First-principles data

When an O atom (bonded to 3 Ga; 3.72 Å from the defect) at an O vacancy (charge 0; the missing O was bonded to 3 Ga; nearest metals Ga at 1.2 Å, Ga at 1.9 Å, Ga at 2.5 Å, Ga at 3.3 Å and Ga at 3.4 Å) in a-Ga2O3 is calculated with r²SCAN (remark: not checked against measurements; a learned potential made the glass; includes a lasting rearrangement of the glass; with the core hole its sign may differ), the initial-state O 1s binding-energy shift (relative to its element's mean in the defect-free film) is 0.06 eV and the initial-state O 1s binding-energy shift (relative to the same atom without the defect) is 0.26 eV.